Calculated properties

Crystal	Case	Method	Remark	Local s spin magnetization inside the PAW sphere [electrons]	p-electron spin moment of the atom within its PAW sphere [electrons]	Spin-up minus spin-down d occupation in the atom's PAW sphere [electrons]
low-density amorphous InGaZnO4 (4.75 g/cm³)	In atom (neighbours O at 2.07, 2.10, 2.14, 2.22 and 2.24 Å; nearest metal Zn at 3.17 Å; 4.54 Å from the defect) at an O vacancy (charge +1; the missing O was bonded to 2 In and 1 Ga; nearest metals Ga at 1.8 Å, In at 2.3 Å, In at 2.6 Å, Zn at 2.7 Å and Ga at 3.1 Å)	HSE06 on r²SCAN geometries	a learned potential made the glass; this form is never the stable one in HSE06	0.003	0.001	0.000